Relaxed structures from a DFT study of the reaction O-H* + (O)2Ti(OiPr)2* → (O)3Ti(OiPr)* + iPrOH (later ligand exchange; following O-H* + Ti(OiPr)4 → O-Ti(OiPr)3* + iPrOH and then O-H* + O-Ti(OiPr)3* → (O)2Ti(OiPr)2* + iPrOH; the grafted Ti is bonded to two O and one OH of the surface) on hydroxylated α-Al2O3(0001), with 15.3 bridging OH per nm²

They can include metastable forms, forms that only their symmetry keeps from distorting, and reference structures, such as a clean host or a free molecule. Many lattices were held, and may come from another functional. Learned potentials proposed many of the starting structures, and made any amorphous part.

A slab (49 Al, 6 C, 33 H, 86 O and 1 Ti atoms), relaxed in r2SCAN+rVV10 with the first 35 atoms held:
175
Lattice="12.5758 0 0 -6.2879 10.891 0 0 0 25" pbc="T T F"
Al 0.001 0 6
Al 8.085 1.556 6
Al 3.594 3.112 6
Al -0.897 4.668 6
Al 7.187 6.224 6
Al 2.696 7.78 6
Al -1.796 9.335 6
O 11.002 0.59 6.137
O 1.299 1.069 6.137
O 3.871 1.453 6.137
O 6.511 2.146 6.137
O 9.383 2.625 6.137
O -0.621 3.009 6.137
O 2.019 3.702 6.137
O 4.892 4.181 6.137
O 7.464 4.565 6.137
O -2.472 5.258 6.137
O 0.401 5.737 6.137
O 2.972 6.121 6.137
O 5.612 6.814 6.137
O -4.091 7.293 6.137
O -1.519 7.677 6.137
O 1.121 8.369 6.137
O 3.994 8.848 6.137
O 6.565 9.233 6.137
O -3.37 9.925 6.137
O -0.498 10.404 6.137
O 2.074 10.789 6.137
Al 5.391 1.038 7.002
Al 0.899 2.594 7.002
Al 8.984 4.149 7.002
Al 4.492 5.705 7.002
Al 0.001 7.261 7.002
Al -4.491 8.817 7.002
Al 3.594 10.373 7.002
Al 2.696 0.518 7.277
Al 10.779 2.072 7.278
Al 6.289 3.631 7.278
Al 1.799 5.189 7.277
Al -2.695 6.744 7.278
Al 5.39 8.297 7.28
Al 0.899 9.855 7.279
O 4.271 0.071 8.274
O 6.788 0.564 8.272
O 9.602 0.933 8.276
O -0.214 1.619 8.278
O 2.295 2.115 8.278
O 5.104 2.49 8.277
O 7.872 3.179 8.28
O 10.383 3.672 8.277
O 0.617 4.041 8.272
O 3.375 4.737 8.28
O 5.891 5.226 8.276
O 8.703 5.598 8.28
O -1.114 6.289 8.272
O 1.398 6.782 8.28
O 4.207 7.153 8.281
O 6.974 7.842 8.281
O -3.091 8.337 8.277
O -0.285 8.71 8.275
O 2.479 9.403 8.279
O 4.991 9.891 8.274
O -4.774 10.265 8.277
Al 3.592 3.116 9.146
Al -0.89 4.669 9.125
Al -1.793 9.339 9.148
Al 6.288 10.882 9.146
Al 8.088 1.554 9.153
Al 7.19 6.218 9.154
Al 2.694 7.784 9.164
Al 5.387 1.049 9.604
Al 0.898 2.587 9.601
Al 8.979 4.146 9.607
Al 4.491 5.71 9.606
Al -0.002 7.263 9.608
Al -4.488 8.807 9.61
Al 3.588 10.365 9.608
O -0.694 10.312 10.435
O 8.362 0.134 10.451
O 11.189 0.462 10.463
O 1.11 0.955 10.463
O 3.859 1.688 10.463
O 6.696 2.044 10.462
O 9.205 2.521 10.468
O -0.628 3.212 10.452
O 2.192 3.596 10.464
O 4.706 4.078 10.454
O 7.468 4.789 10.463
O -2.289 5.149 10.467
O 0.204 5.619 10.452
O 2.966 6.354 10.465
O 5.803 6.694 10.464
O 8.31 7.186 10.477
O -1.518 7.885 10.465
O 1.299 8.264 10.464
O 3.804 8.735 10.462
O 6.561 9.441 10.458
O -3.183 9.806 10.462
Al 2.695 0.515 11.369
Al 10.785 2.041 11.393
Al 6.29 3.631 11.388
Al 1.814 5.223 11.369
Al -2.674 6.74 11.412
Al 5.378 8.274 11.389
Al 0.901 9.886 11.379
Al 8.068 1.582 11.729
Al 3.574 3.148 11.705
Al -0.955 4.637 11.657
Al 7.177 6.24 11.722
Al -1.802 9.367 11.712
Al 6.263 10.862 11.711
Al 2.65 7.794 11.76
H -0.01 8.069 12.538
O -4.753 10.422 12.546
O 4.055 0.011 12.6
O 6.912 0.472 12.568
H 4.818 0.617 12.635
O 9.611 1.088 12.564
O -0.409 1.49 12.629
H 0.433 1.97 12.624
O 2.39 2.044 12.606
O 5.097 2.667 12.569
O 7.665 3.103 12.627
O -2.014 3.511 12.606
O 0.614 4.368 12.58
O 3.15 4.654 12.596
O 6.052 5.109 12.608
O 8.722 5.769 12.576
O 4.206 7.302 12.556
O 6.765 7.756 12.627
O -2.87 8.199 12.635
H 7.509 8.382 12.642
O -0.257 8.999 12.567
O 2.283 9.346 12.597
O 5.137 9.75 12.602
H 3.045 9.951 12.624
H 8.413 3.724 12.652
H 3.865 5.307 12.683
O -1.257 6.13 12.684
O 1.511 6.688 12.653
H 0.971 3.674 13.144
H 7.158 0.117 13.427
H 2.772 1.754 13.441
H 6.45 4.821 13.434
H 5.503 9.466 13.444
H 9.766 1.343 13.474
H 5.249 2.95 13.472
H -1.608 3.303 13.455
H 8.873 6.044 13.483
H 4.349 7.496 13.483
H -2.424 7.973 13.459
H -4.553 10.597 13.466
Ti 0.188 6.101 13.822
H -1.257 9.796 14.737
H 1.371 9.495 14.865
O 0.196 4.65 15.021
O -0.115 7.385 15.022
C -1.328 9.328 15.721
H -2.257 8.749 15.769
H -2.222 3.969 15.923
C 1.193 9.174 15.895
H -2.045 5.736 15.991
C -0.128 8.427 15.969
H 2.018 8.515 16.18
C -0.22 4.643 16.372
H -0.201 2.494 16.49
C -1.733 4.794 16.453
H -1.38 10.108 16.486
H 1.191 10.038 16.567
H 1.336 3.257 16.934
H 0.246 5.491 16.901
C 0.25 3.345 17.01
H -0.231 7.963 16.964
H -2.078 4.788 17.491
H -0.032 3.298 18.065

A slab (49 Al, 6 C, 33 H, 86 O and 1 Ti atoms), relaxed in r2SCAN+rVV10 with the first 35 atoms held:
175
Lattice="12.5758 0 0 -6.2879 10.891 0 0 0 25" pbc="T T F"
Al 0.001 0 6
Al 8.085 1.556 6
Al 3.594 3.112 6
Al -0.897 4.668 6
Al 7.187 6.224 6
Al 2.696 7.78 6
Al -1.796 9.335 6
O 11.002 0.59 6.137
O 1.299 1.069 6.137
O 3.871 1.453 6.137
O 6.511 2.146 6.137
O 9.383 2.625 6.137
O -0.621 3.009 6.137
O 2.019 3.702 6.137
O 4.892 4.181 6.137
O 7.464 4.565 6.137
O -2.472 5.258 6.137
O 0.401 5.737 6.137
O 2.972 6.121 6.137
O 5.612 6.814 6.137
O -4.091 7.293 6.137
O -1.519 7.677 6.137
O 1.121 8.369 6.137
O 3.994 8.848 6.137
O 6.565 9.233 6.137
O -3.37 9.925 6.137
O -0.498 10.404 6.137
O 2.074 10.789 6.137
Al 5.391 1.038 7.002
Al 0.899 2.594 7.002
Al 8.984 4.149 7.002
Al 4.492 5.705 7.002
Al 0.001 7.261 7.002
Al -4.491 8.817 7.002
Al 3.594 10.373 7.002
Al 2.696 0.518 7.277
Al 10.779 2.073 7.278
Al 6.289 3.631 7.279
Al 1.799 5.189 7.277
Al -2.695 6.744 7.278
Al 5.39 8.297 7.281
Al 0.898 9.855 7.279
O 4.27 0.071 8.274
O 6.788 0.564 8.272
O 9.602 0.933 8.276
O -0.214 1.619 8.278
O 2.295 2.115 8.277
O 5.104 2.49 8.277
O 7.872 3.179 8.28
O 10.382 3.672 8.277
O 0.617 4.041 8.272
O 3.375 4.737 8.28
O 5.891 5.226 8.276
O 8.703 5.599 8.28
O -1.115 6.289 8.273
O 1.397 6.782 8.279
O 4.207 7.153 8.281
O 6.974 7.842 8.281
O -3.091 8.337 8.277
O -0.285 8.71 8.275
O 2.479 9.403 8.279
O 4.991 9.891 8.274
O -4.773 10.264 8.278
Al 3.592 3.115 9.146
Al -0.891 4.669 9.126
Al -1.794 9.34 9.149
Al 6.289 10.882 9.145
Al 8.088 1.554 9.153
Al 7.19 6.219 9.153
Al 2.694 7.784 9.163
Al 5.386 1.049 9.604
Al 0.898 2.586 9.601
Al 8.979 4.146 9.608
Al 4.491 5.709 9.607
Al -0.003 7.263 9.607
Al -4.488 8.807 9.61
Al 3.589 10.365 9.607
O 8.363 0.134 10.45
O -0.694 10.312 10.436
O 11.189 0.462 10.462
O 1.11 0.955 10.463
O 3.859 1.687 10.462
O 6.697 2.043 10.462
O 9.204 2.52 10.468
O -0.628 3.212 10.451
O 2.193 3.595 10.464
O 4.705 4.077 10.455
O 7.468 4.789 10.464
O -2.289 5.149 10.468
O 0.204 5.62 10.453
O 2.965 6.354 10.466
O 5.802 6.694 10.464
O 8.31 7.186 10.478
O -1.518 7.884 10.467
O 1.3 8.263 10.463
O 3.805 8.735 10.46
O 6.562 9.441 10.458
O -3.183 9.804 10.464
Al 2.696 0.514 11.372
Al 10.785 2.041 11.392
Al 6.29 3.631 11.389
Al 1.814 5.221 11.368
Al -2.674 6.739 11.414
Al 5.377 8.275 11.389
Al 0.901 9.886 11.376
Al 8.068 1.582 11.729
Al 3.574 3.147 11.706
Al -0.955 4.636 11.657
Al 7.176 6.24 11.72
Al -1.801 9.365 11.715
Al 6.264 10.863 11.709
Al 2.65 7.793 11.758
H -0.001 8.067 12.535
O -4.755 10.423 12.55
O 4.056 0.009 12.601
O 6.916 0.469 12.573
H 4.82 0.615 12.635
O 9.611 1.088 12.564
O -0.408 1.491 12.628
H 0.431 1.975 12.62
O 2.394 2.041 12.609
O 5.099 2.665 12.566
O 7.664 3.103 12.628
O -2.016 3.51 12.604
O 0.617 4.367 12.574
O 3.149 4.655 12.595
O 6.049 5.11 12.605
O 8.719 5.771 12.581
O 4.206 7.304 12.556
O 6.764 7.756 12.627
O -2.865 8.196 12.641
H 7.506 8.385 12.645
O -0.252 8.996 12.564
O 2.287 9.349 12.592
O 5.135 9.752 12.601
H 3.051 9.95 12.615
H 8.412 3.726 12.655
H 3.868 5.304 12.682
O -1.258 6.125 12.687
O 1.508 6.692 12.659
H 0.968 3.685 13.156
H 7.176 0.106 13.423
H 2.781 1.752 13.442
H 6.438 4.826 13.436
H 5.499 9.47 13.444
H 9.767 1.341 13.475
H 5.26 2.926 13.474
H -1.622 3.297 13.457
H 8.86 6.074 13.48
H 4.35 7.496 13.483
H -2.411 7.974 13.462
H -4.567 10.619 13.468
Ti 0.186 6.101 13.825
H 1.597 9.324 14.849
H -0.974 9.909 14.766
O 0.23 4.648 15.014
O -0.136 7.383 15.028
H -2.242 4.015 15.702
H -2.066 9.007 15.832
C -1.073 9.462 15.758
H -1.167 2.618 15.943
C 1.41 8.991 15.874
C 0.008 8.415 15.977
H 2.152 8.223 16.116
C -1.452 3.6 16.337
C -0.237 4.52 16.339
H -1.003 10.244 16.519
H 1.54 9.826 16.569
H -0.541 5.509 16.721
H 1.207 3 16.834
H -0.128 7.964 16.974
C 0.884 3.977 17.211
H 1.743 4.652 17.189
H -1.857 3.465 17.345
H 0.557 3.861 18.248

A slab (49 Al, 6 C, 33 H, 86 O and 1 Ti atoms), relaxed in r2SCAN+rVV10 with the first 35 atoms held:
175
Lattice="12.5758 0 0 -6.2879 10.891 0 0 0 25" pbc="T T F"
Al 0.001 0 6
Al 8.085 1.556 6
Al 3.594 3.112 6
Al -0.897 4.668 6
Al 7.187 6.224 6
Al 2.696 7.78 6
Al -1.796 9.335 6
O 11.002 0.59 6.137
O 1.299 1.069 6.137
O 3.871 1.453 6.137
O 6.511 2.146 6.137
O 9.383 2.625 6.137
O -0.621 3.009 6.137
O 2.019 3.702 6.137
O 4.892 4.181 6.137
O 7.464 4.565 6.137
O -2.472 5.258 6.137
O 0.401 5.737 6.137
O 2.972 6.121 6.137
O 5.612 6.814 6.137
O -4.091 7.293 6.137
O -1.519 7.677 6.137
O 1.121 8.369 6.137
O 3.994 8.848 6.137
O 6.565 9.233 6.137
O -3.37 9.925 6.137
O -0.498 10.404 6.137
O 2.074 10.789 6.137
Al 5.391 1.038 7.002
Al 0.899 2.594 7.002
Al 8.984 4.149 7.002
Al 4.492 5.705 7.002
Al 0.001 7.261 7.002
Al -4.491 8.817 7.002
Al 3.594 10.373 7.002
Al 2.696 0.518 7.277
Al 10.78 2.073 7.278
Al 6.289 3.631 7.278
Al 1.798 5.189 7.277
Al -2.694 6.743 7.279
Al 5.39 8.297 7.28
Al 0.899 9.856 7.278
O 4.271 0.071 8.274
O 6.788 0.564 8.271
O 9.602 0.933 8.275
O -0.214 1.619 8.278
O 2.294 2.116 8.278
O 5.104 2.49 8.277
O 7.872 3.179 8.279
O 10.382 3.672 8.278
O 0.616 4.041 8.273
O 3.375 4.737 8.28
O 5.891 5.226 8.276
O 8.703 5.598 8.281
O -1.114 6.288 8.274
O 1.398 6.781 8.278
O 4.208 7.153 8.28
O 6.975 7.842 8.282
O -3.091 8.338 8.278
O -0.285 8.709 8.274
O 2.48 9.402 8.278
O 4.992 9.891 8.273
O -4.773 10.265 8.278
Al 3.592 3.115 9.146
Al -0.891 4.668 9.131
Al -1.792 9.339 9.149
Al 6.29 10.882 9.145
Al 8.088 1.555 9.152
Al 7.191 6.219 9.155
Al 2.694 7.783 9.159
Al 5.385 1.049 9.604
Al 0.897 2.587 9.602
Al 8.979 4.146 9.608
Al 4.492 5.71 9.607
Al -0.003 7.261 9.606
Al -4.487 8.807 9.611
Al 3.589 10.366 9.606
O 8.362 0.133 10.447
O -0.696 10.312 10.433
O 11.19 0.462 10.461
O 1.111 0.957 10.464
O 3.859 1.687 10.463
O 6.695 2.042 10.462
O 9.202 2.519 10.467
O -0.629 3.214 10.454
O 2.191 3.595 10.465
O 4.705 4.078 10.456
O 7.468 4.789 10.463
O -2.288 5.148 10.472
O 0.204 5.62 10.456
O 2.965 6.354 10.464
O 5.804 6.695 10.464
O 8.312 7.185 10.478
O -1.518 7.883 10.466
O 1.302 8.265 10.457
O 3.809 8.735 10.458
O 6.564 9.443 10.458
O -3.184 9.806 10.466
Al 2.697 0.516 11.373
Al 10.782 2.041 11.387
Al 6.29 3.632 11.389
Al 1.81 5.219 11.367
Al -2.671 6.737 11.417
Al 5.384 8.277 11.389
Al 0.9 9.885 11.373
Al 8.065 1.579 11.729
Al 3.574 3.148 11.707
Al -0.958 4.637 11.671
Al 7.178 6.241 11.722
Al 2.662 7.801 11.747
Al -1.804 9.368 11.714
Al 6.266 10.868 11.71
H -0.024 8.053 12.478
O 4.058 0.007 12.607
O 6.912 0.464 12.571
H 4.825 0.609 12.641
O 9.609 1.082 12.558
O -0.411 1.498 12.626
H 0.419 1.997 12.618
O 2.4 2.039 12.609
O 5.098 2.667 12.568
O 7.662 3.1 12.628
O 10.548 3.506 12.604
O 0.604 4.367 12.585
O 3.145 4.657 12.595
O 6.051 5.111 12.607
O 8.721 5.77 12.579
O 1.52 6.707 12.646
O 4.21 7.304 12.554
O 6.767 7.757 12.627
O -2.865 8.196 12.641
H 7.51 8.385 12.648
O -0.253 8.986 12.551
O 2.29 9.35 12.587
O 5.138 9.755 12.601
H 3.048 9.959 12.609
O -4.755 10.425 12.552
H 8.413 3.719 12.655
H 3.859 5.311 12.682
O -1.254 6.122 12.699
H 0.982 3.742 13.212
H 7.168 0.099 13.423
H 2.793 1.746 13.438
H 6.445 4.824 13.436
H 5.5 9.471 13.444
H 9.767 1.317 13.473
H 5.26 2.934 13.474
H -1.642 3.267 13.452
H 8.867 6.054 13.483
H 4.352 7.496 13.482
H -2.41 7.954 13.456
H -4.574 10.63 13.47
Ti 0.222 6.154 13.825
H 1.648 9.388 14.84
H -0.837 9.373 14.914
O -0.107 7.482 14.976
O 0.536 4.786 15.063
H 3.121 4.816 15.633
C -0.256 8.738 15.599
H 2.494 6.466 15.787
C 1.115 9.363 15.795
H 1.019 10.381 16.189
C 2.507 5.477 16.255
C 1.094 4.917 16.356
H 1.69 2.851 16.451
H 1.7 8.775 16.51
H -1.984 8.095 16.733
H 0.475 5.616 16.942
C -1.012 8.564 16.906
C 1.075 3.552 17.025
H 0.056 3.16 17.068
H 2.968 5.571 17.243
H -1.176 9.534 17.385
H -0.44 7.932 17.592
H 1.47 3.607 18.044

A slab (49 Al, 6 C, 33 H, 86 O and 1 Ti atoms), relaxed in r2SCAN+rVV10 with the first 35 atoms held:
175
Lattice="12.5758 0 0 -6.2879 10.891 0 0 0 25" pbc="T T F"
Al 0.001 0 6
Al 8.085 1.556 6
Al 3.594 3.112 6
Al -0.897 4.668 6
Al 7.187 6.224 6
Al 2.696 7.78 6
Al -1.796 9.335 6
O 11.002 0.59 6.137
O 1.299 1.069 6.137
O 3.871 1.453 6.137
O 6.511 2.146 6.137
O 9.383 2.625 6.137
O -0.621 3.009 6.137
O 2.019 3.702 6.137
O 4.892 4.181 6.137
O 7.464 4.565 6.137
O -2.472 5.258 6.137
O 0.401 5.737 6.137
O 2.972 6.121 6.137
O 5.612 6.814 6.137
O -4.091 7.293 6.137
O -1.519 7.677 6.137
O 1.121 8.369 6.137
O 3.994 8.848 6.137
O 6.565 9.233 6.137
O -3.37 9.925 6.137
O -0.498 10.404 6.137
O 2.074 10.789 6.137
Al 5.391 1.038 7.002
Al 0.899 2.594 7.002
Al 8.984 4.149 7.002
Al 4.492 5.705 7.002
Al 0.001 7.261 7.002
Al -4.49 8.817 7.002
Al 3.594 10.373 7.002
Al 2.695 0.52 7.277
Al 10.781 2.075 7.279
Al 6.288 3.632 7.279
Al 1.798 5.187 7.279
Al -2.695 6.742 7.278
Al 5.39 8.298 7.28
Al 0.899 9.855 7.277
O 4.278 0.067 8.277
O 6.789 0.559 8.278
O 9.6 0.933 8.276
O -0.215 1.621 8.277
O 2.297 2.114 8.274
O 5.108 2.487 8.277
O 7.869 3.179 8.28
O 10.379 3.674 8.278
O 0.616 4.043 8.273
O 3.378 4.736 8.28
O 5.89 5.227 8.276
O 8.701 5.6 8.28
O -1.116 6.29 8.278
O 1.397 6.783 8.276
O 4.207 7.154 8.28
O 6.971 7.845 8.281
O -3.094 8.336 8.274
O -0.285 8.71 8.275
O 2.48 9.402 8.277
O 4.992 9.894 8.277
O -4.773 10.266 8.276
Al 0.005 -0.001 9.149
Al 8.089 1.557 9.149
Al -0.893 4.666 9.145
Al -1.797 9.333 9.136
Al 3.594 3.11 9.151
Al 7.186 6.221 9.153
Al 2.694 7.779 9.152
Al 5.389 1.04 9.606
Al 0.898 2.595 9.608
Al 8.98 4.153 9.609
Al 4.485 5.705 9.612
Al -0.003 7.256 9.607
Al -4.496 8.815 9.607
Al 3.597 10.37 9.604
O -0.631 3.228 10.448
O 8.367 0.126 10.453
O 11.188 0.476 10.462
O 1.113 0.963 10.461
O 3.872 1.675 10.459
O 6.696 2.031 10.468
O 9.194 2.521 10.464
O 2.207 3.587 10.457
O 4.71 4.073 10.459
O 7.464 4.79 10.465
O -2.288 5.152 10.476
O 0.209 5.625 10.454
O 2.96 6.345 10.468
O 5.798 6.701 10.464
O 8.3 7.187 10.467
O -1.525 7.897 10.462
O 1.301 8.266 10.453
O 3.806 8.74 10.461
O 6.565 9.456 10.461
O -3.184 9.816 10.452
O -0.679 10.293 10.459
Al 2.7 0.519 11.384
Al 10.778 2.068 11.378
Al 6.288 3.63 11.389
Al 1.796 5.182 11.403
Al -2.695 6.74 11.4
Al 5.39 8.296 11.39
Al 0.918 9.856 11.353
Al 12.557 0.019 11.716
Al 8.059 1.573 11.72
Al 3.573 3.139 11.716
Al -0.922 4.675 11.703
Al 7.163 6.245 11.721
Al 2.679 7.786 11.724
Al -1.823 9.349 11.685
O 0.621 4.218 12.539
O 6.937 0.418 12.599
H 4.825 0.597 12.641
O 9.601 1.098 12.564
O -0.421 1.544 12.618
O 2.453 1.995 12.6
H 0.332 2.162 12.63
O 5.112 2.654 12.565
O 7.659 3.09 12.63
O -2.041 3.548 12.606
O 3.158 4.653 12.607
O 6.044 5.109 12.608
O 8.705 5.776 12.578
O -1.296 6.219 12.637
O 1.536 6.702 12.621
O 4.22 7.32 12.553
O 6.765 7.768 12.624
O -2.946 8.232 12.589
H 7.514 8.39 12.634
O -0.276 8.856 12.582
O 2.27 9.318 12.607
O 5.139 9.781 12.6
H 3.029 9.928 12.638
O -4.765 10.437 12.564
O -2.206 10.859 12.614
H 8.416 3.702 12.656
H 3.881 5.298 12.674
H 7.343 0.121 13.42
H 2.838 1.731 13.44
H -1.616 3.25 13.416
H 6.437 4.826 13.439
H 5.513 9.491 13.436
H 9.765 1.365 13.469
H 5.272 2.922 13.47
H 0.789 4.441 13.467
H 8.854 6.048 13.485
H 4.352 7.506 13.483
H -2.667 8.08 13.496
H -0.256 9.287 13.456
H -4.61 10.717 13.467
Ti 0.06 6.919 13.628
O 0.322 5.581 14.886
O -0.314 8.243 14.949
H -0.319 2.957 15.048
H -2.225 4.737 15.019
H 2.109 9.089 15.609
H 1.164 3.337 15.931
C 0.076 3.45 15.943
C -1.804 5.141 15.946
H 2.028 7.344 15.924
C -0.296 4.927 15.972
H -2.035 6.21 15.99
H 0.075 10.557 16.191
C 1.695 8.325 16.276
C 0.174 8.405 16.264
H -0.32 2.932 16.821
H -2.285 4.647 16.795
C -0.326 9.738 16.798
H -1.416 9.784 16.752
H 0.108 5.36 16.902
H -0.229 7.599 16.9
H 2.091 8.484 17.284
H -0.011 9.89 17.835

A slab (49 Al, 6 C, 33 H, 86 O and 1 Ti atoms), relaxed in r2SCAN+rVV10 with the first 35 atoms held:
175
Lattice="12.5758 0 0 -6.2879 10.891 0 0 0 25" pbc="T T F"
Al 0.001 0 6
Al 8.085 1.556 6
Al 3.594 3.112 6
Al -0.897 4.668 6
Al 7.187 6.224 6
Al 2.696 7.78 6
Al -1.796 9.335 6
O 11.002 0.59 6.137
O 1.299 1.069 6.137
O 3.871 1.453 6.137
O 6.511 2.146 6.137
O 9.383 2.625 6.137
O -0.621 3.009 6.137
O 2.019 3.702 6.137
O 4.892 4.181 6.137
O 7.464 4.565 6.137
O -2.472 5.258 6.137
O 0.401 5.737 6.137
O 2.972 6.121 6.137
O 5.612 6.814 6.137
O -4.091 7.293 6.137
O -1.519 7.677 6.137
O 1.121 8.369 6.137
O 3.994 8.848 6.137
O 6.565 9.233 6.137
O -3.37 9.925 6.137
O -0.498 10.404 6.137
O 2.074 10.789 6.137
Al 5.391 1.038 7.002
Al 0.899 2.594 7.002
Al 8.984 4.149 7.002
Al 4.492 5.705 7.002
Al 0.001 7.261 7.002
Al -4.49 8.817 7.002
Al 3.594 10.373 7.002
Al 2.697 0.52 7.28
Al 10.781 2.075 7.279
Al 6.288 3.631 7.278
Al 1.797 5.185 7.279
Al -2.694 6.742 7.278
Al 5.393 8.299 7.278
Al 0.897 9.855 7.275
O 4.277 0.067 8.281
O 6.788 0.558 8.278
O 9.601 0.931 8.278
O -0.214 1.625 8.282
O 2.296 2.12 8.279
O 5.106 2.489 8.277
O 7.87 3.175 8.279
O 10.382 3.666 8.274
O 0.614 4.046 8.28
O 3.376 4.736 8.281
O 5.888 5.226 8.273
O 8.698 5.597 8.273
O -1.112 6.29 8.278
O 1.398 6.782 8.272
O 4.206 7.153 8.277
O 6.971 7.847 8.276
O -3.092 8.337 8.277
O -0.284 8.712 8.276
O 2.482 9.405 8.271
O 4.995 9.897 8.277
O -4.77 10.268 8.277
Al -0.9 4.667 9.148
Al 7.187 6.221 9.145
Al 2.691 7.784 9.126
Al 0.01 0.004 9.152
Al 8.086 1.553 9.152
Al 3.593 3.114 9.157
Al -1.797 9.333 9.158
Al 5.383 1.044 9.607
Al 0.903 2.599 9.616
Al 8.975 4.14 9.604
Al 4.488 5.702 9.607
Al 0 7.262 9.606
Al -4.485 8.82 9.606
Al 3.602 10.376 9.603
O -2.293 5.132 10.442
O 1.315 8.271 10.443
O 3.824 8.738 10.446
O 8.367 0.118 10.455
O 11.193 0.475 10.471
O 1.117 0.963 10.464
O 3.867 1.683 10.459
O 6.698 2.03 10.463
O 9.199 2.512 10.467
O -0.615 3.233 10.474
O 2.192 3.602 10.482
O 4.704 4.077 10.46
O 7.458 4.783 10.457
O 0.216 5.645 10.478
O 2.956 6.34 10.463
O 5.803 6.7 10.453
O 8.295 7.184 10.452
O -1.515 7.897 10.462
O 6.574 9.461 10.457
O -3.177 9.805 10.468
O -0.688 10.295 10.46
Al 0.888 9.869 11.337
Al 2.708 0.514 11.387
Al 10.783 2.063 11.395
Al 6.285 3.623 11.387
Al 1.786 5.209 11.444
Al -2.712 6.732 11.359
Al 5.421 8.305 11.375
Al -0.01 0.022 11.726
Al 8.068 1.573 11.728
Al 3.559 3.147 11.723
Al -0.931 4.667 11.708
Al 7.157 6.234 11.713
Al 2.738 7.765 11.658
Al -1.792 9.342 11.745
O 4.265 7.317 12.514
O 6.94 0.428 12.568
H 4.829 0.598 12.65
O 9.606 1.077 12.571
O -0.415 1.54 12.631
O 2.437 2.003 12.598
O 5.102 2.662 12.566
O 7.658 3.091 12.628
O 10.53 3.535 12.608
O 0.603 4.32 12.631
O 3.158 4.671 12.616
O 6.039 5.106 12.608
O 8.692 5.756 12.554
O -1.391 6.176 12.576
H -0.645 6.785 12.564
O 6.784 7.766 12.616
O -2.922 8.209 12.612
H 7.551 8.366 12.641
O -0.248 8.914 12.644
O 2.276 9.278 12.576
O 5.154 9.773 12.611
O -4.757 10.43 12.562
O -2.214 10.876 12.616
H 0.35 2.142 12.674
H 8.408 3.712 12.653
H 3.897 5.299 12.668
O 1.601 6.818 12.726
H 2.97 9.94 12.759
H 2.809 1.739 13.444
H -1.632 3.271 13.436
H 6.452 4.818 13.427
H 8.872 6.047 13.449
H 4.432 7.436 13.448
H -2.5 7.912 13.426
H 5.571 9.457 13.419
H 7.139 0.152 13.468
H 9.746 1.365 13.475
H 5.261 2.936 13.471
H 0.716 4.757 13.482
H -4.572 10.667 13.472
Ti 0.886 8.122 13.833
O -0.123 7.073 14.919
H 3.818 10.624 14.958
O 1.472 9.285 15.156
H 3.944 8.166 15.349
H -2.159 5.543 15.522
H -2.599 8.063 15.5
H 8.856 0.707 15.771
C 3.239 10.741 15.881
H -1.295 9.165 15.995
C -0.788 7.071 16.158
C -1.789 8.217 16.223
C 2.436 9.475 16.156
H -0.711 4.916 16.323
C -1.455 5.716 16.343
C 3.342 8.255 16.262
H 2.751 7.343 16.378
H 10.221 0.059 16.7
H -0.038 7.219 16.954
H 4.03 8.336 17.109
H 1.907 9.599 17.117
H -2.239 8.283 17.218
H -1.997 5.667 17.292
